Computed values

In3AlN3P (No. 156) by rMS-RPBEl (remark: doubtful: it includes the strain energy of another functional's geometry) => E_form 0.02 eV atom⁻¹
Hf4ZrS9Te (No. 156), (0001) biaxial strain, ε = +1% by r2SCAN+D3(BJ) => cell volume per atom 23.4 Å³/atom
Ru3Si (No. 225) by r2SCAN+rVV10 => cell volume per atom 13.4 Å³/atom
SiGe (P3m1) by HSE06 => calculated band gap 1.01 eV; vs measured: Si0.5Ge0.5 (alloy, amorphous): optical gap = 1.43 eV (film, hydrogenated a-Si,Ge:H, about 50 at.% Ge, magnetron sputtered, Tauc plot)
C14H14I2N2OZn (P-1) by rVV10 => calculated smallest direct gap 1.794 eV
Sr3Ga2As4 (No. 15), (100) biaxial strain, ε = -0.8% by PBEsol => calculated band gap 0.66 eV
C17H22B10 (No. 2), 4 GPa by r2SCAN+D3(BJ) (remark: doubtful) => hole effective mass mh* harmonically averaged over directions 2.624 mₑ
zircon-type lutetium orthophosphate by N12 => strong-absorption edge at α = 10 × 10⁴ cm⁻¹ 7.035 eV, reflectance R at λ = 589 nm 8.619 %, real part of the complex refractive index at 589 nm 1.831, extinction coefficient at 589 nm 0.000, real part of the complex refractive index at 193 nm 2.190, extinction coefficient at 193 nm 0.000; vs measured: refractive index = 1.675 (at 589 nm, in the basal plane)